the gas-phase dissociation Ir(thd)(CO)2 → Ir(thd)(CO) + CO, thd: 2,2,6,6-tetramethyl-3,5-heptanedionato by B2GP-PLYP-D3(BJ)//ωB97X-D3(BJ) (remark: not checked against measurements) -> bond cleavage energy at 0 K 3.17 eV
F-covered amorphous HfO<sub>2</sub> (6.7 F atoms/nm²), ligand transfer F* + Si(CH3)3(NMe2) → NMe2* + SiF(CH3)3, which hands NMe2 to a top Hf atom (originally bonded to 5 F and 1 O), cell area 1.19 nm² by r2SCAN+rVV10 (remark: this method missed its lab check on barriers; one patch of a glass that a learned potential made; the surface is metastable, as it has a lower form) -> E<sub>a</sub> from the adsorbed state 1.25 eV, relative energy of the transition state, with the separated reactants as zero 0.05 eV, reverse reaction barrier with the products still adsorbed 0.54 eV, effective activation energy E<sub>a</sub>,eff (largest uphill climb from any state to a later one, desorption included) 1.25 eV
alpha-aluminium oxide (space group R-3c), nickel substituting for aluminum (NiAl), defects of charge +1, no scattering by free electrons or holes, mean over crystal directions by r2SCAN + T-matrix and Boltzmann transport (remark: this method missed its lab check on dopants that give free carriers; the defect's scattering is probably a little low) -> defect density required to reduce the lattice thermal conductivity by 10% at 300 K 1.1e+20 cm⁻³
electron-impact production of F⁺ from gaseous CuF with neutral Cu and 2 free electrons in the final state by CCSD(T)//ωB97X-D3(BJ) (remark: not checked against measurements) -> thermochemical onset at 0 K 21.58 eV
reduced-density amorphous InGaZnO<sub>4</sub> (ρ = 4.75 g cm⁻³), O atom (bonded to 2 In and 1 Zn; 3.89 Å from the defect) at interstitial H (charge +1; as a hydroxyl; nearest metals In at 2.5 Å, In at 2.6 Å, In at 2.7 Å, Zn at 2.9 Å and Ga at 3.2 Å) by HSE06 on r2SCAN geometries (remark: such values missed their lab check; a learned potential made the glass) -> oxygen-17 quadrupolar coupling C_Q 4.88 MHz
amorphous In-Ga-Zn oxide (In:Ga:Zn = 5:1:6), O atom (bonded to 2 In and 1 Zn; 3.10 Å from the defect) at an O vacancy (charge 0; the missing O was bonded to 1 In, 1 Ga and 2 Zn; nearest metals Ga at 1.7 Å, In at 1.8 Å, Zn at 1.9 Å, Zn at 2.8 Å and Zn at 2.9 Å) by DFT (r2SCAN) (remark: not checked against measurements; a learned potential made the glass; with the core hole its sign may differ) -> initial-state O 1s core-level binding energy shift relative to the O average in the defect-free film -0.78 eV, defect-induced initial-state shift in the O 1s binding energy of the same atom -0.11 eV
TiN (titanium(III) nitride) by r2SCAN (VASP) (remark: not checked against measurements) -> Fermi surface area (both spin channels included) 50.8 Å⁻², v<sub>F</sub> (Fermi-surface average) 7.58 ×10⁵ m/s, density of states at the Fermi level 0.407 states/(eV atom)
amorphous MoO<sub>3</sub>, OH coverage 4.1 nm⁻² (native MoOx model), reaction O-H* + MoOCl4 → O-MoCl4(OH)*, supercell area of 1.46 nm² by rev-vdW-DF2//r2SCAN+rVV10 (remark: not checked against measurements; one patch of a glass that a learned potential made) -> ΔE<sub>rxn</sub> (separated reactants → adsorbed products) 0.03 eV
non-crystalline In-Zn oxide of metal composition In:Zn = 1:1, In atom (bonded to 6 O; 3.46 Å from the defect) at interstitial H (charge +1; as a hydroxyl; nearest metals Zn at 2.3 Å, Zn at 2.5 Å, In at 2.7 Å, Zn at 2.7 Å and In at 2.9 Å) by DFT (r2SCAN) (remark: such values missed their lab check, which had only other elements; a learned potential made the glass; includes a lasting rearrangement of the glass) -> ¹¹⁵In nuclear quadrupole coupling constant (C_Q) 274 MHz, quadrupole asymmetry parameter η 0.41
SiC (carborundum) (space group F-43m), ISF lying in the (111) plane, in-plane biaxial strain of −2% (negative = compressive) by LDA on r2SCAN geometries (remark: not checked against measurements) -> fault energy per unit area -21.4 mJ/m²
Al(C<sub>2</sub>H<sub>5</sub>)F<sub>2</sub>* → Al(C<sub>2</sub>H<sub>5</sub>)F* + F* on the Al-terminated RuAl(100) surface by r2SCAN+rVV10//rev-vdW-DF2 (remark: the same calculation in rev-vdW-DF2 missed its lab check) -> E<sub>TS</sub> − E<sub>IS</sub>, with the adsorbed reactant as initial state 1.27 eV, transition-state energy relative to the gas-phase reactant -1.54 eV
a-Si<sub>3</sub>N<sub>4</sub> with 4.3 NH<sub>2</sub>/nm² and 4.3 NH/nm², reaction [C2H3O2]* + HfCp(NMe2)3 → NMe2* + [C2H3O2]Hf(C5H5)(NMe2)2 (HfCp(NMe2)3 = (cyclopentadienyl)tris(dimethylamido)hafnium) at a full inhibitor layer of acetic acid (bound by AcOH + NH2* → C2H3O2* + NH3; 4.3 per nm²), supercell area of 1.16 nm² by r2SCAN+rVV10 (remark: one patch of a glass that a learned potential made; the slab has a lower form) -> Hf–O distance between the reacting atoms in the transition state 2.39 Å, N–Si distance between the reacting atoms in the transition state 1.98 Å, Hf–N distance between the reacting atoms in the transition state 2.39 Å, O–Si distance between the reacting atoms in the transition state 2.40 Å
Mo(CH2CHCHCH2) adsorbed on Mo(110) by rev-vdW-DF2 -> q<sub>Bader</sub>(ads) -1.11 e, adsorption-induced work function shift Δφ for a surface area of 1.12 nm² per adsorbate -0.79 eV, harmonic ν<sub>max</sub> of the adsorbate 3052 cm-1
clean copper (111) surface, reaction C6H9* + H2O → hexyne + OH* at a full inhibitor layer of 3-hexyne (bound by hexyne → C6H9* + ½ H2; 2.7 per nm²), supercell area of 1.48 nm² by RPBE//r2SCAN+rVV10 (remark: r2SCAN+rVV10 missed its lab check on layers' densities and losses) -> ΔE<sub>rxn</sub> (separated reactants → adsorbed products) -0.15 eV, reaction energy from the separated reactants to the separated products -0.78 eV, byproduct desorption energy, E<sub>des</sub> -0.64 eV
Si(100)-(2×1), with one NH2 and one H on each dimer, and every NH2 on the same side of the row, F atom (bonded to Si of the surface; one of 3 alike) of reacted ClF3 (split into Cl (on Si) and 3 × F (on Si)), coverage 0.85 per nm² by r2SCAN ΔSCF on r2SCAN+rVV10 geometries (remark: other products may be lower) -> F 1s XPS binding energy referred to the vacuum level of the surface before adsorption and calibrated to a single measured peak 689.35 eV
L12 Al<sub>3</sub>Lu, r2SCAN lattice parameters and atomic positions by HSE06 + Boltzmann transport with a constant relaxation time (remark: the same calculation in r2SCAN missed its lab check on Hall coefficients for a constant mean free path) -> 295 K ordinary Hall coeff. (low field, − for electrons, + for holes) -2.56 ×10⁻¹⁰ m³/C
gas-phase reaction AuCl(N2) → AuCl + N2 by ωB97M-V//PBE0-D3(BJ) (remark: this method missed its lab check) -> bond dissociation energy at 298 K (as an enthalpy) 95.8 kJ mol⁻¹, ΔG (298 K, 1 bar) 54 kJ mol⁻¹, ΔG (500 K, 1 bar) 24 kJ mol⁻¹, ΔG (700 K, 1 bar) -5 kJ mol⁻¹
h-BN (space group P63/mmc), interstitial H next to interstitial H, at the measured lattice, charge +1, spin 1/2, about Cs symmetry, nucleus: B with 3 N at 1.43 to 1.46 Å, 2.95 Å from the atom with the most spin, mean of 2 alike by DD-PBE0 on HSE06 geometries (remark: this charge is never the stable one) -> a<sub>iso</sub>(¹¹B) -4.18 MHz, axial part b of the boron-11 hyperfine tensor (where A∥ = a + 2b) -0.90 MHz, ¹¹B quadrupolar coupling constant C<sub>Q</sub> 3.71 MHz, site spin magnetisation (Voronoi-cell integration) 0.009 electrons
α-PdCl2(110), reaction Pd* + 2 Cl* + 2 NH3(g) → Pd vacancy + PdCl2(NH3)2(g) at a top Pd atom (originally bonded to 4 Cl), 1.55 nm² cell by HSE06-D3(BJ)//r2SCAN+rVV10 (remark: not checked against measurements) -> energy of the overall reaction per atom removed 1.87 eV
the gas-phase dissociative ionization e⁻ + AcOH → HOCO⁺ + CH3 + 2 e⁻, parent molecule: acetic acid by ωB97M-V//ωB97X-D3(BJ) -> thermochemical onset at 0 K 12.05 eV
alpha-gallia (space group R-3c), sulfur substituting for oxygen (SO), using elemental reference phases for the atomic chemical potentials by r2SCAN with HSE06 band edges (remark: not checked against measurements) -> formation energy with the Fermi level at midgap 4.69 eV, most stable charge state with the Fermi level at midgap 0.00 e
CaF2-type cobalt disilicide, diffusion of the Ag<sub>Co</sub>-V<sub>Co</sub> complex, path: the lowest for long-range travel by DFT (PBEsol) (remark: not checked against measurements) -> ΔP<sub>min</sub>, lowest principal value of the transition-state elastic dipole tensor less the orientational average of the ground-state one (P > 0 for expansion) 2.3 eV, second-largest eigenvalue of the migration dipole tensor P<sub>sad</sub> − ⟨P<sub>gs</sub>⟩, ground state averaged over its orientations, positive sign for dilation 4.8 eV, largest eigenvalue of ΔP<sub>ij</sub> = P<sub>ij</sub>(saddle) − ⟨P<sub>ij</sub>(ground state)⟩ averaged over orientations (positive for lattice expansion) 9.0 eV
NH<sub>2</sub> adlayer on the Si-terminated C54 TiSi<sub>2</sub>(111) surface, A = 1.36 nm² by RPBE//rev-vdW-DF2 (remark: not checked against measurements) -> average formation energy per adsorbate at a coverage of 0.7 nm⁻², relative to gas-phase NH<sub>3</sub> and H<sub>2</sub> -0.32 eV
the reaction O3* → O2* + O* on Ir(111) by harmonic transition-state theory on r2SCAN+rVV10//rev-vdW-DF2 (remark: the same calculation in rev-vdW-DF2 missed its lab check on barriers; it probably has a faster way to split; no saddle, as the path falls straight to the products) -> 200 °C forward rate constant, log10(k/s⁻¹) 12.9, 300 °C forward rate constant, log10(k/s⁻¹) 12.8, 400 °C forward rate constant, log10(k/s⁻¹) 12.8, common logarithm of the rate constant of the back reaction in s⁻¹ per site, at 300 °C and unit coverages -6.7, reactive sticking coefficient at 300 °C (log10) 0.0